Computed values

r²SCAN predicts that the 11 O atoms (those within 4 Å of the defect) at an O vacancy (charge +2; the missing O was bonded to 1 In and 2 Ga; nearest metals Ga at 2.3 Å, In at 2.3 Å, Ga at 2.8 Å, Ga at 3.2 Å and Ga at 3.2 Å) in amorphous InGaZnO_x (In/Ga/Zn molar ratio 1/3/2) (remark: not checked against measurements; a learned potential made the glass; without the cell's charged background, about 0.2 eV higher per unit of positive charge) has an initial-state ⟨E_B(defect) − E_B(no defect)⟩ for the O 1s level of the same atoms of 0.12 eV. transition-state theory on ωB97M-V//r²SCAN+rVV10 with a CCSD(T) cluster correction gives the reaction GeH4(g) + H* → GeH3* + H2(g) (exchange with a surface group; the molecule's Ge atom gives one of its own H atoms to the leaving group, and takes the surface's) at a surface Si atom on hydrogen-covered silicon (110) surface (1.25 nm² slab cell) (remark: not checked against measurements) a decadic logarithm of the rate per available site in 1/s, from the gas phase over the barrier, at 1 Torr and 400 °C of -10.0, a decadic logarithm of the rate per available site in 1/s, from the gas phase over the barrier, at 1 Torr and 600 °C of -6.4, a decadic logarithm of the rate per available site in 1/s, from the gas phase over the barrier, at 1 Torr and 800 °C of -4.1 and a decadic logarithm of the rate per available site in 1/s, from the gas phase over the barrier, at 1 Torr and 1000 °C of -2.5. HSE06 ΔSCF on r²SCAN+rVV10 geometries gives an O atom (in C6H15O3Si; bonded to C and Si; accepting an H bond from O) of reacted Si(OEt)4 (split into C6H15O3Si (on O) and C2H5O (on Si)) on amorphous SiO₂ after drying, with 1.4 free OH/nm² and exposed, strained Si centers (coverage = 0.69/nm2) (remark: its lab check passed, but had no case like this; one small patch, and a learned potential made the glass; the surface is metastable, as it has a lower form; other products may be lower) a BE(O 1s) relative to E_vac of the surface prior to adsorption (single-line experimental calibration) of 538.15 eV and an O 1s relative binding energy (substrate line set to zero) of -0.01 eV. ωB97M-V//PBE0-D3(BJ) gives the gas-phase reaction RhCp(C2H4)2 + H2 → RhH(C2H4)2 + CpH (remark: not checked against measurements; oxidative addition wasn't searched) a single-step enthalpy barrier at 298 K from separated reactants of 170.6 kJ/mol, a ΔG^‡ at 298 K, 1 bar for one step, referenced to isolated reactants of 206 kJ/mol, a ΔG^‡ at 500 K, 1 bar for one step, referenced to isolated reactants of 232 kJ/mol and a ΔG^‡ at 700 K, 1 bar for one step, referenced to isolated reactants of 258 kJ/mol. ωB97M-V//ωB97X-D3(BJ) gives the EI fragmentation Ni(CO)(PH₃) + e⁻ → [CO]⁺ + Ni(PH₃) + 2e⁻ (gas phase) (remark: not checked against measurements) a thermodynamic threshold (T = 0 K) of 16.17 eV. harmonic transition-state theory on optB88-vdW//rev-vdW-DF2 predicts that the reaction Cu(acac)2* → Cu(CH3C(O)CHC(CH2)O)(acac)* + H* on Al-terminated θ-CuAl2(001) precovered with 2.7 C2H5 per nm² (1.83 nm² cell, acac: acetylacetonate) (remark: the same calculation in rev-vdW-DF2 missed its lab check on clean surfaces' barriers; the surface itself rearranges; may be too fast, as any rise to the separated fragments isn't counted) has a log10 of the reactive sticking coefficient at 300 °C, neglecting site blocking by the layer of 0.0. PBE0-D3(BJ)//ωB97X-D3(BJ) gives the dissociative attachment process e + CHF₂CF₂ → F + C₂HF₃⁻ in the gas phase (parent molecule: 1,1,2,2-tetrafluoroethyl radical) (remark: not checked against measurements) a thermodynamic threshold (T = 0 K) of 3.19 eV. r²SCAN-D4//PBE0-D3(BJ) gives the gas-phase reaction AlH2(MeCp) → AlH + MeCpH (MeCpH: 1-methylcyclopentadiene) (remark: the same calculation in ωB97M-V missed its lab check on main-group barriers; the saddle lies below the separated products; a bond opens before this saddle, over an unknown barrier) a ΔH‡_298 (single step) of 199.2 kJ/mol. LAK + Landauer transport predicts that interstitial O at the asymmetric 77° grain boundary (9 -5 -4 -3)/(-3 8 -5 -7) in hcp Ru (site ranked 2 of 116 from the most stable by a learned potential, 1.09 solute atoms per nm²) (remark: the same calculation in r2SCAN missed its lab check on pure metals' clean boundaries) has a solute contribution to the specific grain boundary resistance of 0.055 fΩ m², a resistance-area product of 0.768 fΩ m², a 1 − T̄ for electrons incident from the (9 5̄ 4̄ 3̄) grain (T̄ = mean transmission probability) of 53.3 %, a 1 − T̄ for electrons incident from the (3̄ 8 5̄ 7̄) grain (T̄ = mean transmission probability) of 56.8 % and a specific Landauer conductance (per unit area) of 0.7168 ×10¹⁵ S/m². B2GP-PLYP-D3(BJ)//ωB97X-D3(BJ) predicts that gas-phase negative ion formation via e⁻ + SiHFClI → SiFClI + H⁻ (remark: not checked against measurements) has a thermodynamic threshold (T = 0 K) of 3.25 eV. HSE gives cation–anion co-doped tetragonal HfO₂ (P42/nmc) with Ta on 12.5% of cation sites and N on 6.25% of anion sites (no applied stress, one SQS realization with cell contents Hf₂₈Ta₄O₆₀N₄) (remark: the same calculation in r2SCAN+rVV10 missed its lab check; the tetragonal cell is distorted, and is tetragonal only on average) an average low-frequency dielectric constant at constant strain of 28.6, a minimum principal value of the static relative permittivity tensor at fixed strain of 19.1, an intermediate principal static dielectric constant at constant strain of 27.1 and a highest principal component of the static clamped-strain permittivity of 39.6. PBEsol (partly with r²SCAN force constants) + T-matrix and Boltzmann transport gives a Ge_Al center in wurtzite AlN (direction-averaged, defect charge -1, carrier-phonon scattering not included) (remark: the same calculation in r2SCAN missed its lab check on dopants that give free carriers; the defect's scattering is probably a little low) a κ_L at 300 K with 1 × 10¹⁷ defects/cm³ of 310 W/mK, a phonon heat conductivity for 1 × 10¹⁸ defects per cubic centimetre at 300 K of 294 W/mK, a 300 K lattice thermal conductivity at a defect density of 1E19 cm-3 of 225 W/mK, a 300 K lattice thermal conductivity at a defect density of 1E20 cm-3 of 95.1 W/mK and a κ_L at 300 K with 1 × 10²¹ defects/cm³ of 25.8 W/mK. PBE0-D3(BJ) gives gaseous Li(OMe) a r(Li-O) between the central atom and the ligand of 1.580 angstrom, a q(Li) of the central atom, IAO of 0.93 e and an atoms-in-molecules (AIM) charge of the central Li atom of 0.91 e. B3LYP-D4/C-PCM with 12 explicit outer waters predicts that aqueous [Ge(C3H2O4)(OH)4]²⁻ (trigonal bipyramidal, singlet, ligand bound by 1 carboxyl O; ligand, in any protonation state: malonate) (remark: a species often fell apart among outer waters) has a d_av(Ge–O_carboxyl) of 2.219 angstrom, an average Ge–O(hydroxide) bond length of 1.801 angstrom, a no. of H-bonds donated to outer H₂O of 2 and a total number of HBs accepted from the outer solvating waters of 9. LC-ωPBE-D3(BJ)/SMD//B3LYP-D4 predicts that Ga–As oxidation by H₂O₂(aq) in GaAs modeled as the Ga(OH)₂(H₂O)-AsH₂ cluster (extra explicit H2O: 4, etchant: 1 mol/L, reaction type: multistep oxidation) (remark: this method missed its lab check; includes the metal's uptake of water; the metal may hold too few waters) has a Gibbs free energy of the reactant complex relative to the separated reactants at 25 °C of -6.1 kJ/mol, a Gibbs energy of the first transition state relative to the separated reactants (As-O forms, O-O breaks and 2 H transfers, 25 °C) of 121.0 kJ/mol, a Gibbs energy of the first intermediate relative to the separated reactants (with the bond whole and no new group other than water on the metal after the oxidant has split, 25 °C) of -260.0 kJ/mol, a free energy at 25 °C of the second activated complex (2 hydrogen transfers) relative to the sum of the individual reactant free energies of -262.2 kJ/mol, a Gibbs energy of the second intermediate relative to the separated reactants (with the bond whole and no new group other than water on the metal after the oxidant has split, 25 °C) of -290.5 kJ/mol and a Gibbs energy of the third transition state relative to the separated reactants (Ga-O forms and Ga-As breaks, 25 °C) of -275.8 kJ/mol. PBE0-D3(BJ)//ωB97X-D3(BJ) predicts that F-atom loss on electron ionization of gaseous CH₂FCl (products: CH₂Cl⁺ + F + 2 e⁻) has a thermodynamic threshold (T = 0 K) of 13.42 eV. harmonic transition-state theory on r²SCAN+rVV10//rev-vdW-DF2 gives the reaction Me-amd* + N2H4* → HMe-amd* + NH2NH* on Ni(111) (HMe-amd: N,N'-dimethylacetamidine, Me-amd: N,N'-dimethylacetamidinate) (remark: the same calculation in rev-vdW-DF2 missed its lab check on barriers) a 200 °C forward rate constant per site at unit coverages, log10(k/s⁻¹) of 5.6, a 300 °C forward rate constant per site at unit coverages, log10(k/s⁻¹) of 6.5, a 400 °C forward rate constant per site at unit coverages, log10(k/s⁻¹) of 7.2 and a log10 of the backward rate constant in site⁻¹ s⁻¹ at 300 °C and unit coverages of 6.7. LAK on r²SCAN geometries predicts that a Zn atom (bonded to 4 O; 3.06 Å from the defect) at an O vacancy (charge +2; the missing O was bonded to 1 In, 1 Ga and 1 Zn; nearest metals In at 2.2 Å, Zn at 2.2 Å, Ga at 2.8 Å, Zn at 3.1 Å and In at 3.5 Å) in amorphous InGaZnO₄ with a low mass density of 5.24 g cm⁻³ (remark: such values missed their lab check; a learned potential made the glass; includes a lasting rearrangement of the glass; the sign means little, as η is near 1) has a QCC C_Q for Zn-67 of -23.8 MHz. r²SCAN+rVV10//rev-vdW-DF2 predicts that CH₂C(CH₂)N adsorbed on the (101̄2) facet of TaSi₂ with Si as the terminating layer (remark: the same calculation in rev-vdW-DF2 missed its lab check) has an E_f [CH₄(g)/NH₃(g)/H₂(g) reference] of 2.85 eV. HSE06-D3(BJ)//r²SCAN+rVV10 predicts that the reaction Zn(CO)2* + 2 Cl* → Zn vacancy + ZnCl2(CO)2(g) at a top Zn atom (originally bonded to 4 Cl) on δ-ZnCl2(100) (1.82 nm² cell) (remark: not checked against measurements; a state may be metastable) has an etch product desorption energy of 2.01 eV. r²SCAN with HSE06 band edges predicts that S on As's site in cubic BAs (space group F-43m) (in the growth that favours it most, with chemical potentials relative to the elements of -0.73 eV for S and 0 eV for As) (remark: the defect may not keep this charge in a larger cell; not checked against measurements) has an E_form at the VBM (q = -1) of 5.06 eV. r²SCAN+rVV10 predicts that the reaction [C4H12NSi]* + Ru(tmm)(CO)3 → [C4H12NSi]Ru(tmm)(CO)2* + CO (Ru(tmm)(CO)3 = tricarbonyl(trimethylenemethane)ruthenium) at a full inhibitor layer of bis(dimethylamino)dimethylsilane (bound by SiMe2(NMe2)2 + H* → SiC4H12N* + C2H7N; 3.1 per nm²), less one molecule per cell, on amorphous Ta2O5 with 4.7 OH per nm² (1.27 nm² cell) (remark: not checked against measurements; one patch of a glass that a learned potential made; the slab has a lower form) has a reaction energy to the adsorbed products, relative to the separated reactants of 0.75 eV and a ΔE, separated reactants → separated products of 0.76 eV. GGA-PBEsol predicts that a perovskite (SrTiO₃)_4 cell with La occupying 1 and Na occupying 1 of the Sr positions (zero-stress geometry in P1, lowest-energy atomic arrangement found, axes chosen so that a_pc ≤ b_pc ≤ c_pc) (remark: not checked against measurements; functionals disagree on how polar it is; omits the quantum motion that keeps real SrTiO3 non-polar; includes local shifts around the defects) has an average polar displacement of Ti along a of 0.055 angstrom, an average b-axis polar displacement of titanium atoms of 0.013 angstrom and a mean Ti polar displacement along the c axis of 0.023 angstrom. r²SCAN predicts that an O atom (neighbours Ga at 1.88 Å (which has 5 O), Ga at 1.90 Å (5 O), Ga at 1.95 Å (5 O); H at 2.21 Å; 2.21 Å from the defect) at interstitial H (charge 0; as H on metal; nearest metals Ga at 1.8 Å, Ga at 2.5 Å, Ga at 2.5 Å, Ga at 2.8 Å and Ga at 3.0 Å) in Ga₂O₃ in the amorphous state (remark: a learned potential made the glass; this form is never the stable one in HSE06) has a s contribution to the local spin moment in the PAW sphere of 0.005 electrons and an α minus β p-electron population in the atom's PAW sphere of 0.058 electrons. DFT-LDA predicts that antipolar orthorhombic (Pbca) ZrO2 with Ge on 6.25% of the cation sites (clamped to the polar phase's (111) plane at +3% biaxial strain, in its own lowest orientation, one quasi-random Zr30Ge2O64 cell) (remark: not checked against measurements) has a total energy minus that of the monoclinic film of 79.1 meV per formula unit. r²SCAN+rVV10//rev-vdW-DF2 predicts that the reaction (EtCp)* → cyclo[C(CHCH3)CHCHCHCH]* + H* on Si-terminated NiSi2(111) (remark: not checked against measurements) has a surface reaction energy ΔE, each adsorbate in its own cell of -0.50 eV. ωB97M-V/SMD//B3LYP-D4 gives the aqueous cleavage of the Si-O bond of Si(OH)-O at a corner of the cage Si4O6, whose other corners bear H (a cluster model of SiO2) by water (associative route in pure H₂O, 3 explicit waters in addition to the reactants) (remark: this method missed its lab check) a ΔE_elec of the product complex vs. separated reactants of -100.1 kJ/mol. r²SCAN+rVV10 gives a 5-layer stack of WS2 in AbA BcB CaC BcB CaC stacking (atomic planes listed from the bottom, A/B/C for anions and a/b/c for cations) (remark: not checked against measurements) an atom-averaged electrostatic potential of layer 5 minus that of layer 4 (counting from the bottom) of -60.6 mV and a 2D electron density gained by layer 5 from layer 4 beneath it of 1.74 ×10¹² cm⁻². rev-vdW-DF2//r²SCAN+rVV10 predicts that the initially bare amorphous Al₂O₃ surface at an adsorbed HF coverage of 2.7 nm⁻² (lateral cell area of 1.11 nm²) (remark: a rebuilt layer, which a real surface needn't reach; one patch of a glass that a learned potential made) has a shift of the vacuum level from the unmodified surface, relative to the potential deep in the slab of 0.61 eV. LAK + Boltzmann transport with a constant relaxation time predicts that β-Sn₄Ir (r2SCAN-relaxed structure) (remark: the same calculation in r2SCAN missed its lab check on Hall coefficients for a constant mean free path) has an ordinary low-field Hall coefficient R_H for B ∥ a at 295 K (negative for electrons) of 7.15 ×10⁻¹⁰ m³/C, a low-field ordinary Hall coefficient R_H at 295 K for B ∥ c of 7.15 ×10⁻¹⁰ m³/C and a directionally averaged low-field Hall coefficient R_0 at T = 295 K of 7.15 ×10⁻¹⁰ m³/C. PBE0-D3(BJ)//ωB97X-D3(BJ) gives the reaction Ag(PH₃)(g) + e⁻ → Ag⁻(g) + PH₃⁺(g) + e⁻ (remark: not checked against measurements) a thermodynamic threshold (T = 0 K) of 8.82 eV. PBE0-D3(BJ)/SMD//B3LYP-D4 gives Si-Si bond cleavage in SiH₂F-SiH₃ (a cluster model of silicon) by HF in aqueous solution (3 additional explicit H₂O, etchant at 1 mol L⁻¹, associative reaction path) (remark: this method missed its lab check) a Gibbs free energy of the reactant complex relative to the separated reactants at 25 °C of 26.1 kJ/mol, a Gibbs free energy of the first transition state (Si-F bond formation) relative to the separated reactants at 25 °C of 30.0 kJ/mol, a G_rel of the intermediate (adduct, 25 °C, separated reactants as reference) of 29.4 kJ/mol, a G(TS2) − G(separated reactants) for Si–Si cleavage with H transfer at 25 °C of 84.3 kJ/mol and a relative Gibbs energy of the post-reaction complex (25 °C, separated reactants as zero) of -76.7 kJ/mol.